DFT results

With r2SCAN+rVV10, we obtain for CsYbGaTe3 (space group Cmcm) an avg. Bader vol. (Cs) of 39.9 Å3, an avg. Bader vol. (Yb) of 17.5 Å3, an avg. Bader vol. (Ga) of 18.2 Å3 and an avg. Bader vol. (Te) of 48.3 Å3.
Calculations on WFeAl (space group I4mm) with r²SCAN yield an avg. Bader vol. (W) of 18.7 Å3, an avg. Bader vol. (Fe) of 14.4 Å3 and an avg. Bader vol. (Al) of 7.2 Å3.